{"compound": "bare Ir(111) surface", "system": "surface Ir atom (bonded to 9 Ir, and to C of the adsorbate; 0.1 Å above the adsorbate-free surface's top heavy atom; one of 2 alike) beside intact adsorbed C2H4, adsorbate coverage of 0.98 per nm²", "method": "r²SCAN+rVV10", "d_min(Ir–Ir) [Å]": 2.70, "longest Ir–Ir bond length [Å]": 2.76, "substrate–adsorbate bond distance d(Ir–C) [Å]": 2.14}